DFT (r2SCAN) gives a Ga dangling bond (backed by three As) with Mg in place of the Ga near the interface of Al2O3 on In0.5Ga0.5As(110) (0.8-Å depth in In0.5Ga0.5As relative to interface 2, where the lower (110) face of In0.5Ga0.5As meets Al2O3) (remark: one site in one model; not checked against measurements) a passivation reaction energy (negative if exothermic) exchanging atoms with hcp Mg and α-Ga (Fermi level at mid-gap of In0.5Ga0.5As) of -0.46 eV.